First-principles data

* diffusion of Mo through the fcc Rh lattice: DFT (r2SCAN) (remark: this method missed its lab check) total activation energy for diffusion 3.93 eV
* grain-boundary diffusion of Hf along the (10-12)[1-210] symmetric tilt boundary of hcp Ru: DFT (r2SCAN) (remark: this method missed its lab check) diffusion activation energy along [1-210], including any defect formation 3.70 eV, diffusion activation energy along [10-1-1], including any defect formation 4.69 eV, minimum activation energy over directions, referenced to bulk diffusion -1.16 eV, segregation-corrected activation energy difference, Q<sub>gb</sub> + E<sub>seg</sub> − Q<sub>bulk</sub> (easiest direction) -2.03 eV
* diffusion of C within the plane of the Σ3 (111)/[1-10] symmetric tilt GB of FCC Ir: DFT-PBEsol (remark: the same calculation in r2SCAN missed its lab check) diffusion activation energy along [1-10], including any defect formation 1.41 eV, diffusion activation energy along [11-2], including any defect formation 1.41 eV, minimum activation energy over directions, referenced to bulk diffusion -0.32 eV, segregation-corrected activation energy difference, Q<sub>gb</sub> + E<sub>seg</sub> − Q<sub>bulk</sub> (easiest direction) -0.31 eV
* Co diffusion along the Σ27 (115)[1-10] symmetric tilt grain boundary in fcc Cu: RPBE (remark: the same calculation in r2SCAN missed its lab check) diffusion activation energy along [1-10], including any defect formation 1.21 eV, diffusion activation energy along [55-2], including any defect formation 1.39 eV